First-principles data

We ran r2SCAN on r2SCAN+rVV10 geometries on a T-phase (P42/nmc) HfO$_2$ (112) film with 8 layers of metal ions and vacuum on both sides (1 adsorbed NH$_3$ per face per 36 Å² surface unit cell, indices based on a 3.6 × 3.6 × 5.2 Å unit cell) (remark: not checked against measurements; it may have no barrier to the lower form; sensitive to the arrangement of H; only metastable) and found that its size of the vacuum-level shift from one face to the other is 0.08 eV. When a substrate-free Hf$_{0.5}$Zr$_{0.5}$O$_2$ film 8 cation layers thick, cut parallel to the (210) plane of the antipolar Pbca crystal (indices based on a 10.0 × 5.2 × 5.1 Å unit cell, layered Hf/Zr ordering, 6 adsorbed H$_2$O per face, 73 Å² surface cell) is calculated with PBEsol on r2SCAN+rVV10 geometries (remark: not checked against measurements; sensitive to the arrangement of H), the size of the vacuum-level shift from one face to the other is 0.15 eV.